Computed values

| compound | case | functional | remark | interatomic Ru-F distance in the activated complex (bond made by the reaction) [Å] | r(Al-F) at the TS, bond broken [Å] | r(Ru-F) at the TS, bond broken [Å] | lower bound on ν‡, the imaginary frequency at the saddle point [cm-1] |
|---|---|---|---|---|---|---|---|
| RuAl(110) with 4.0 F per nm² on the terrace | etch step *RuF + *F → RuF2(g) (the Ru is an adatom, and takes F from the terrace), A = 1.00 nm² per surface cell | r2SCAN+rVV10 | r2SCAN+rVV10's magnetism here may be an artefact | 2.22 | 2.56 | 4.00 | 143 |